Simulation summary

formula & case & method & remark & result \\
\hline
aqueous oxidation of the Si-H bond of Si(OSiH3)3-H (a cluster model of silicon's native oxide) by peracetic acid & 3 further explicit waters, etchant at 1 mol/L, multistep oxidation & r2SCAN-D4/SMD//B3LYP-D4 & this method missed its lab check & G$_{rel}$ of the reactant complex (RC) at 25 °C, with the infinitely separated reactants set to zero 26.6 kJ/mol; free energy of the adduct intermediate relative to the isolated reactants at 25 °C 60.6 kJ/mol; relative Gibbs energy of TS2 at 25 °C (forming H-O, breaking Si-H and O-O, transferring H, separated reactants = 0) 62.4 kJ/mol; ΔG of the product complex vs. separated reactants (25 °C) -426.9 kJ/mol \\
aqueous cleavage of the Ge-Si bond of Ge(OSiH3)2(SiH3)-SiH3 (a cluster model of SiGe under its native oxide) by HF & 3 further explicit waters, etchant at 1 mol/L, associative path & ωB97M-V/SMD//B3LYP-D4 & this method missed its lab check & G$_{rel}$ of the reactant complex (RC) at 25 °C, with the infinitely separated reactants set to zero 26.3 kJ/mol; free energy of the adduct intermediate relative to the isolated reactants at 25 °C 50.1 kJ/mol; ΔG(TS2, Ge–Si cleavage + H transfer) vs. separated reactants at 25 °C 155.5 kJ/mol; ΔG of the product complex vs. separated reactants (25 °C) -8.9 kJ/mol \\